Compound	Case	Functional	Remark	IIR per cell (E ⊥ surface) [km/mol]
α-cristobalite SiO2(101) surface with 4.9 single silanol groups per nm²	band of the antisymmetric C-H stretch of CH3 bonded to N (the lower in wavenumber of 2 such; 6 modes per cell) at the reacting site after the step O-H* + HfCp(NMe2)3 → O-Hf(NMe2)3* + CpH, 1.6 nm² supercell	rev-vdW-DF2	not checked against measurements; the product may have lower forms	80
adsorbate-free (0001) surface of the α polymorph of Al2O3	band of the rock of CH3 bonded to N (the 4th highest in wavenumber of 4 such; 5 modes per cell) at the reacting site after the step SiMe2(NMe2)2 → SiMe2(NMe2)* + NMe2*, 1.4 nm² supercell	DFT-PBEsol	not checked against measurements; other bonds also changed, which the equation doesn't show; the product may have lower forms	1.5
otherwise H-covered Si(001)-2×1	band of the umbrella of GeH3 bonded to Ge (one mode per cell) at the reacting site after the step Ge2H6(g) → Ge2H5* + H* (at the two atoms of one dimer (bare Si and bare Ge)), 2.4 nm² cell	DFT-PBEsol	not checked against measurements; the product may have lower forms	1.5
amorphous InGaZnO4 with a surface OH density of 6.9 nm⁻²	band of the skeletal bend at Al bonded to C and three O (mixed with the Ga-O stretch of O bonded to Al, Ga and Zn; the higher in wavenumber of 2 such; one mode per cell) at the reacting site before the step O-AlMe(OiPr)* + H2O → O-Al(OH)(OiPr)* + CH4 (earlier: AlMe2(OiPr) monomer binds at O-H and loses Me as CH4), 1.2 nm² supercell	DFT-PBEsol	not checked against measurements; one small patch, and a learned potential made the glass; less sure, as it couples to atoms that were held	46
(0001)-oriented β-Si3N4 with 6.0 NH2 and 6.0 NH surface species per nm²	band of the rock of NH2 bonded to Si (the 2nd highest in wavenumber of 3 such; one mode per cell) at the reacting site after the step N-H* + Hf(NMe2)4 → N-Hf(NMe2)3* + HNMe2, 1.5 nm² supercell	DFT-PBEsol	not checked against measurements; the product may have lower forms	0.9